First-principles data

ReV$_2$N$_3$ (11-20) (P-6m2); DFT (r2SCAN); surface formation energy: 1.8 J m⁻²
Hf$_2$Y$_2$O$_7$ pyrochlore (211); r²SCAN+rVV10; surface formation energy: 2.1 J m⁻²
Zn$_3$CuBa$_4$Si$_{19}$ (01-12) (R3c); DFT (r2SCAN); surface formation energy: 0.9 J m⁻²
NdTlS$_2$ (0001) (R-3m), another termination; r²SCAN+rVV10 (remark: may be polar); surface formation energy: 0.9 J m⁻²
Cu$_4$NiBa$_5$ (010) (Cmcm), non-spin-polarized; DFT (r2SCAN); surface formation energy: 0.2 J m⁻²
NaSbSe$_2$ (001) (C2/c); r²SCAN+rVV10; surface formation energy: 0.3 J m⁻²
Ti2NbRh2Au2 (I4/mmm), (001) surface; DFT (r2SCAN); surface formation energy: 0.9 J m⁻²
Zr$_3$Y$_4$O$_{12}$ (01-2) (P-1); DFT (r2SCAN); surface formation energy: 1.0 J m⁻²
Al3BC (Pnma), (001) surface; DFT (r2SCAN); surface formation energy: 1.7 J m⁻²
Rh3In5AlTe (Fmm2), (100) surface; DFT-PBEsol; surface formation energy: 1.1 J m⁻²
AlGa$_2$Ni$_3$ (20-21) (P6/mmm), non-spin-polarized; DFT (r2SCAN); surface formation energy: 1.8 J m⁻²
Ca$_3$Li$_4$Si$_2$N$_6$ (111) (C2/m); DFT (r2SCAN); surface formation energy: 1.2 J m⁻²
Be$_2$Ir$_2$Ca (112) (I4/mmm); DFT (r2SCAN); surface formation energy: 1.2 J m⁻²
Cu$_2$LiCs$_3$Te$_2$S (010) (Cmcm); DFT (r2SCAN); surface formation energy: 0.1 J m⁻²
Rh$_3$Y (11-20) (R-3m); DFT (r2SCAN); surface formation energy: 2.0 J m⁻²
Sc$_3$Ag$_4$LuS$_8$ (010) (Pm); DFT (r2SCAN); surface formation energy: 0.6 J m⁻²
In$_4$Pt$_2$Zr$_5$ (401) (Pbam); DFT (r2SCAN); surface formation energy: 1.5 J m⁻²
AgBa$_2$O$_3$ (110) (Immm), another termination; r²SCAN+rVV10; surface formation energy: 0.8 J m⁻²
GaCr$_3$W$_2$ (10-10) (P-3m1); DFT (r2SCAN); surface formation energy: 2.9 J m⁻²
Au$_2$Cu (105) (I4/mmm); DFT (r2SCAN); surface formation energy: 1.0 J m⁻²
TiAlLaBaO$_6$ (111) (P4bm); DFT-PBEsol; surface formation energy: 1.3 J m⁻²
TaAlBa$_2$O$_6$ (110) (Fm-3m); DFT (r2SCAN); surface formation energy: 1.2 J m⁻²
AuScO2 (P63/mmc), (21-30) surface; DFT (r2SCAN); surface formation energy: 1.1 J m⁻²
Rh$_2$NiTi (10-10) (P6$_3$/mmc); DFT (r2SCAN); surface formation energy: 2.5 J m⁻²